Task: estimate the rev-vdW-DF2 result for MoO₂Br₂(a) → MoOBr₂(a) + O(a) on the Mo(110) surface with a preadsorbed hydrogen density of 5.3 atoms/nm² (1.12 nm² cell) (remark: the barrier may be too high, as the path starts above the reactants' lowest state).
Answer: length of the breaking Mo-O bond in the transition state 2.32 Å, rigid-slab imaginary frequency at the first-order saddle point, given as a positive number 62 cm⁻¹, q_ads(TS), net Bader charge -2.12 e and ZPE(TS) − ZPE(reactant state) -0.02 eV